Simulation summary

gaseous TiEtCl, name: chloro(ethyl)titanium by r2SCAN-D4//ωB97X-D3(BJ) (remark: not checked against measurements; a ground state's spin is unsure) -> adiabatic electron affinity (AEA) for forming the rearranged anion 0.72 eV, vertical photodetachment energy of the anion in its rearranged form 1.03 eV
gaseous C2F3, name: trifluorovinyl radical by ωB97M-V//ωB97X-D3(BJ) -> AEA 2.42 eV
gaseous GaMe2(CH2tBu), name: dimethyl(neopentyl)gallium by B2GP-PLYP-D3(BJ)//ωB97X-D3(BJ) (remark: not checked against measurements; the ion is at best metastable) -> AEA -0.10 eV, vertical detachment energy of the anion 0.73 eV
gaseous In(NMe2), name: (dimethylamido)indium by B2GP-PLYP-D3(BJ)//ωB97X-D3(BJ) (remark: not checked against measurements; more diffuse functions might bind the anion more) -> AEA 0.09 eV, vertical detachment energy of the anion 0.09 eV
gaseous P2H4, name: diphosphane by B2GP-PLYP-D3(BJ)//ωB97X-D3(BJ) (remark: not checked against measurements; the ion is at best metastable) -> AEA -0.34 eV, vertical detachment energy of the anion 0.68 eV
gaseous InMe3(PMe3), name: trimethyl(trimethylphosphine)indium by PBE0-D3(BJ)//ωB97X-D3(BJ) (remark: not checked against measurements; the ion is at best metastable; a dipole-bound anion wouldn't show in this basis) -> adiabatic electron affinity (optimised anion fragmented but still loosely held together) -0.30 eV
gaseous Ta(NtBu)H2, name: (tert-butylimido)dihydridotantalum by B2GP-PLYP-D3(BJ)//ωB97X-D3(BJ) (remark: not checked against measurements; a ground state's spin is unsure) -> AEA 0.68 eV, vertical detachment energy of the anion 0.98 eV
gaseous MoMe3, name: trimethylmolybdenum by B2GP-PLYP-D3(BJ)//ωB97X-D3(BJ) (remark: not checked against measurements; a ground state's spin is unsure) -> AEA 0.27 eV, vertical detachment energy of the anion 1.21 eV
gaseous CH, name: methylidyne by r2SCAN-D4//ωB97X-D3(BJ) (remark: this method's mean absolute error is over its lab check's limit) -> AEA 1.53 eV
gaseous GaH(NH2)2, name: diamidohydridogallium by PBE0-D3(BJ)//ωB97X-D3(BJ) (remark: not checked against measurements; the ion is at best metastable) -> AEA -0.26 eV, vertical detachment energy of the anion 0.55 eV
gaseous CHF2Cl, name: chlorodifluoromethane by PBE0-D3(BJ)//ωB97X-D3(BJ) (remark: not checked against measurements) -> adiabatic electron affinity (optimised anion fragmented but still loosely held together) 0.50 eV
gaseous SiF3(OiPr), name: trifluoro(isopropoxy)silane by B2GP-PLYP-D3(BJ)//ωB97X-D3(BJ) (remark: not checked against measurements; the ion is at best metastable; a dipole-bound anion wouldn't show in this basis) -> AEA -0.79 eV
gaseous BH(NEtMe), name: (ethylmethylamido)hydridoboron by ωB97M-V//ωB97X-D3(BJ) (remark: not checked against measurements; the ion is at best metastable) -> AEA -0.02 eV, vertical detachment energy of the anion 0.23 eV
gaseous Zr(NHMe)4, name: tetrakis(methylamido)zirconium by r2SCAN-D4//ωB97X-D3(BJ) (remark: not checked against measurements; more diffuse functions might bind the anion more; the ion is at best metastable) -> AEA -0.39 eV, vertical detachment energy of the anion 0.29 eV
gaseous HfCl3(NHMe2), name: trichloro(dimethylamine)hafnium by ωB97M-V//ωB97X-D3(BJ) (remark: not checked against measurements) -> AEA 0.76 eV
gaseous ZnEt(NEtMe), name: ethyl(ethylmethylamido)zinc by r2SCAN-D4//ωB97X-D3(BJ) (remark: not checked against measurements; the ion is at best metastable) -> AEA -0.22 eV, vertical detachment energy of the anion 0.53 eV
gaseous SiH2(CH2SiMe3), name: dihydrido(trimethylsilylmethyl)silicon by ωB97M-V//ωB97X-D3(BJ) (remark: not checked against measurements) -> AEA 1.36 eV
gaseous Zr(OiPr)4, name: tetraisopropoxozirconium by PBE0-D3(BJ)//ωB97X-D3(BJ) (remark: not checked against measurements; the ion is at best metastable) -> AEA -0.45 eV, vertical detachment energy of the anion 1.11 eV
gaseous Rh(MeCp)(C2H4)2, name: bis(ethylene)(methylcyclopentadienyl)rhodium by PBE0-D3(BJ)//ωB97X-D3(BJ) (remark: not checked against measurements; the ion is at best metastable) -> AEA -0.18 eV, vertical detachment energy of the anion 0.47 eV
gaseous CH3CHCH2CH3 by ωB97M-V//ωB97X-D3(BJ) (remark: not checked against measurements; the ion is at best metastable) -> AEA -0.18 eV
gaseous RuCp(SiH3), name: (cyclopentadienyl)(silyl)ruthenium by ωB97M-V//ωB97X-D3(BJ) (remark: not checked against measurements; a ground state's spin is unsure) -> AEA 1.12 eV
gaseous Rh(C4H6), name: (butadiene)rhodium by B2GP-PLYP-D3(BJ)//ωB97X-D3(BJ) (remark: not checked against measurements; a ground state's spin is unsure) -> AEA 0.81 eV, vertical detachment energy of the anion 0.95 eV
gaseous (CH3)2CHNNNH by ωB97M-V//ωB97X-D3(BJ) (remark: not checked against measurements) -> AEA 1.88 eV
gaseous Ru(PhEt)(C4H6), name: (butadiene)(ethylbenzene)ruthenium by ωB97M-V//ωB97X-D3(BJ) (remark: not checked against measurements; the ion is at best metastable) -> AEA -0.64 eV, vertical detachment energy of the anion 0.22 eV
gaseous SiF(OMe), name: fluoro(methoxo)silicon by r2SCAN-D4//ωB97X-D3(BJ) (remark: not checked against measurements; the ion is at best metastable) -> AEA 0.17 eV, vertical detachment energy of the anion 0.53 eV
gaseous SnCl2(SMe), name: dichloro(methanethiolato)tin by ωB97M-V//ωB97X-D3(BJ) (remark: not checked against measurements) -> AEA 3.63 eV
gaseous ZrI2, name: zirconium diiodide by ωB97M-V//ωB97X-D3(BJ) (remark: not checked against measurements; a ground state's spin is unsure) -> AEA 1.75 eV
gaseous IrI4, name: iridium tetraiodide by ωB97M-V//ωB97X-D3(BJ) (remark: not checked against measurements; a ground state's spin is unsure) -> AEA 4.15 eV
gaseous ZnEt(OSiMe3), name: ethyl(trimethylsiloxo)zinc by B2GP-PLYP-D3(BJ)//ωB97X-D3(BJ) (remark: not checked against measurements; the ion is at best metastable) -> AEA -0.05 eV, vertical detachment energy of the anion 1.01 eV
gaseous As2H4, name: diarsane by CCSD(T)//ωB97X-D3(BJ) (remark: not checked against measurements) -> AEA 0.07 eV, vertical detachment energy of the anion 0.67 eV
gaseous ZrF4(NMe3), name: tetrafluoro(trimethylamine)zirconium by ωB97M-V//ωB97X-D3(BJ) (remark: not checked against measurements; the ion is at best metastable; a dipole-bound anion wouldn't show in this basis) -> AEA -0.17 eV
gaseous Zr(SiH3)(OMe)2, name: dimethoxo(silyl)zirconium by ωB97M-V//ωB97X-D3(BJ) (remark: not checked against measurements; a ground state's spin is unsure) -> AEA 0.64 eV